DFT results

Calculations on Mg5TeSe4 (I-4m2) with r2SCAN with spin–orbit coupling yield a valence-band spin-splitting energy of 0.00 meV and a spin-splitting energy ΔE (CB) of 0.00 meV.
Calculations on InNi2GeO6 (P1) with hybrid DFT (HSE06) yield a calculated smallest direct band-gap energy E_g,dir of 2.12 eV.
Calculations on CuAg4Cl7 (Cm) with r2SCAN+U+rVV10 yield an unscreened plasma frequency of 1.19 eV, a v_F,rms of 1.36 ×10⁵ m/s, a ρ_0λ product of 55.4 ×10⁻¹⁶ Ω m², a minimum plasma frequency of 0.29 eV, an ω_p,max of 1.98 eV and a resistivity × MFP along the best axis of 22.2 ×10⁻¹⁶ Ω m².
Calculations on SrSnSe3 (Pnma) with r2SCAN+rVV10 yield an electric field gradient V_zz at Sr of -2.72 ×10²¹ V/m², a quadrupole asymmetry parameter for strontium of 0.69, a magnitude of e²qQ/h at the Sr site of 20.1 MHz, a position of the highest-frequency peak in the strontium NQR spectrum of 3.21 MHz, an electric field gradient V_zz at Sn of -4.37 ×10²¹ V/m² and a quadrupole asymmetry parameter for tin of 0.64.
With r2SCAN+rVV10, we obtain for PbNaRbCl6 (P312) a d_NN(Pb–Cl) of 2.55 Å, a d_NN(Na–Cl) of 2.76 Å and a d_NN(Rb–Cl) of 3.24 Å.
With DFT (r2SCAN), we obtain for RuLa5Ge2 (Pbam) an elastic stiffness constant C44 of 34.0 GPa, an elastic stiffness constant C55 of 20.5 GPa and an elastic stiffness constant C66 of 25.8 GPa.
With DFT (r2SCAN), we obtain for Pd2Li3Sb (I4_1/amd) a mean atomic volume of 15.3 Å^3/atom.
Calculations on TlMgFe2Cl8 (P-1) with r2SCAN+U+rVV10 yield an E_form of -1.32 eV/atom.
Calculations on Ni6GeSi (P4/mmm) with DFT (r2SCAN) yield a density of electronic states at ε_F of 0.53 per eV per atom.
With DFT (r2SCAN), we obtain for Ag3TeS (R-3) a mean atomic volume of 21.8 Å^3/atom.
With r2SCAN+rVV10, we obtain for SrNa2I2Br2 (C2/m) an electron DOS mass m_de of 0.33 m_e, a CB effective density of states at 300 K of 4.7e+18 cm^-3, a splitting between the lowest and second-lowest conduction bands of 0.40 eV, a hole effective mass m_h* of 1.4 m_e, a hole DOS effective mass of 4.0 m_e and an effective valence band density of states (300 K) of 2e+20 cm^-3.
Calculations on AcBaSbTe (R3m) with r2SCAN with spin–orbit coupling yield a spin-orbit split-off energy of 0.66 eV, a valence-band spin-splitting energy of 0.00 meV, a spin-splitting energy ΔE (CB) of 7 meV and a spin-splitting coefficient α for conduction electrons of 0.35 eV Å.
Calculations on Ga4IrNiCo2 (R-3m) with DFT (r2SCAN) yield a d_NN(Co–Ga) of 2.46 Å, a d_NN(Ni–Ga) of 2.48 Å and a d_NN(Ir–Ga) of 2.55 Å.
Calculations on Zn2MgLaGe2 (P-3m1) with DFT (r2SCAN) yield a d_NN(Zn–Ge) of 2.56 Å, a d_NN(Mg–Zn) of 2.84 Å and a d_NN(La–Ge) of 3.21 Å.
Calculations on Sc2MgRh2 (P4/mbm) with DFT (r2SCAN) yield a color coordinate L* of 76, a CIELAB a* of -2, a b* of 2 and a CIE 1976 a,b chroma of 2.
With r2SCAN+rVV10, we obtain for AgK2P (Cmcm) a ⟨V_Bader⟩(K) of 22.2 Å³, a ⟨V_Bader⟩(Ag) of 28.8 Å³ and a ⟨V_Bader⟩(P) of 36.6 Å³.